Calculated properties

We ran G0W0@ωB97X-D3(BJ)//ωB97X-D3(BJ) on gaseous pyrimidine (remark: not checked against measurements) and found that its electron binding energy of occupied level 10, numbered downward from the highest with degenerate levels taken together is 21.5 eV, its electron binding energy of occupied level 11, numbered downward from the highest with degenerate levels taken together is 21.5 eV, its electron binding energy of occupied level 12, numbered downward from the highest with degenerate levels taken together is 25.3 eV, its electron binding energy of occupied level 13, numbered downward from the highest with degenerate levels taken together is 27.7 eV and its electron binding energy of occupied level 14, numbered downward from the highest with degenerate levels taken together is 30.5 eV.